{"compound": "chalcopyrite MgGeSb2", "method": "DFT (r2SCAN)", "volume per atom [Å³/atom]": 31.4}
{"compound": "YAlO3", "space_group": "#74", "method": "DFT (PBEsol)", "ε(0)": 23.7, "experiment": "YAlO3 (Pnma): static permittivity 16 (300 K, at 10 GHz)"}
{"compound": "Zr5Zn", "space_group": "#189", "system": "+1.5% shear deformation between [1-100] and [11-20]", "method": "DFT (r2SCAN)", "remark": "without LO-TO splitting", "highest Γ-point phonon frequency [cm-1]": 198}
{"compound": "CdPbF6", "space_group": "#148", "method": "PET-MAD-S 1.6 (machine-learned potential)", "E_form [eV/atom]": -2.26}
{"compound": "BaAuO2", "space_group": "#12", "method": "PBEsol+D3", "E_form [eV/atom]": -1.62}
{"compound": "Sc2SSe2", "space_group": "#166", "method": "PET-OMAD-S+D3(BJ) (machine-learned potential)", "E_form [eV/atom]": -1.81}
{"compound": "Mg2C3", "space_group": "C2/m", "system": "+1.2% uniaxial strain along [001]", "method": "hybrid DFT (HSE06)", "calculated energy band gap [eV]": 2.19}
{"compound": "HgGeS", "space_group": "#156", "system": "(0001) plane strained biaxially by +1.2%", "method": "BEEF-vdW", "volume per atom [Å³/atom]": 30.5}
{"compound": "ordered W0.625Mo0.375", "space_group": "#115", "method": "mBEEF", "calculated energy band gap [eV]": 0.00}
{"compound": "ordered Ge0.25Si0.75", "space_group": "#164", "method": "DFT (PBEsol)", "calculated energy band gap [eV]": 0.28}
{"compound": "Si3GeSn2", "space_group": "#119", "method": "DFT-LDA", "elastic tensor component C33 [GPa]": 113.2, "elastic tensor component C44 [GPa]": 54.71, "polycrystalline Poisson's ratio ν (Hill average)": 0.234, "Vickers hardness (empirical model) [GPa]": 6.748, "polycrystalline longitudinal sound velocity [km s⁻¹]": 5.407, "speed of sound (shear waves, polycrystal) [km s⁻¹]": 3.185}
{"compound": "CsIF", "space_group": "#139", "method": "hybrid DFT (HSE06)", "calculated energy band gap [eV]": 3.04}
{"compound": "Sc4NS3", "space_group": "Cmmm", "method": "hybrid DFT (HSE06)", "frequency of the lowest Γ-point optical mode (negative values denote imaginary frequencies) [cm-1]": 156.9}
{"compound": "L12-ordered Ni3Co", "system": "(001) plane strained biaxially by +0.8%", "method": "DFT (PBEsol)", "magnetic moment per atom [μ_B/atom]": 0.91, "experiment": "unstrained Co0.25Ni0.75 (alloy, fcc, Fm-3m): saturation moment per atom 0.876 μB (298 K)"}
{"compound": "ZnCrO3", "space_group": "#148", "method": "DFT (PBEsol)", "elastic tensor component C13 [GPa]": 127.4, "elastic tensor component C33 [GPa]": 253.1, "elastic tensor component C44 [GPa]": 21.53, "largest atomic spin magnetic moment [μ_B]": 1.773, "polycrystalline Poisson's ratio ν (Hill average)": 0.414, "polycrystalline longitudinal sound velocity [km s⁻¹]": 6.456}
{"compound": "Ni3Sn", "space_group": "P63/mmc", "system": "-0.8% biaxial strain in the (0001) plane", "method": "DFT (PBEsol)", "density of states N(E) averaged over approximately EF ± 0.2 eV [states/eV per atom]": 0.581, "ΔE vs. the undeformed cell [meV/atom]": 1.771, "average in-plane stress (tensile positive) [GPa]": -2.885}